## Rh(100) with adsorbed AlCl3
rev-vdW-DF2 results
nearest surface Rh distance from adsorbate Al: 2.42 Å
nearest surface Rh distance from adsorbate Cl: 2.44 Å
longest Al–Cl bond in the adsorbed species: 2.33 Å

## adsorbed AlCl3 on RhAl(110) (mixed Al/Rh termination, PF3 precoverage 3.0 nm⁻²), A = 1.01 nm²
rev-vdW-DF2 results
nearest surface Rh distance from adsorbate Al: 2.44 Å
nearest-neighbour distance from adsorbate Al to surface Al: 3.09 Å
nearest surface Al distance from adsorbate Cl: 2.67 Å
nearest surface Rh distance from adsorbate Cl: 2.62 Å
longest Al–Cl bond in the adsorbed species: 2.28 Å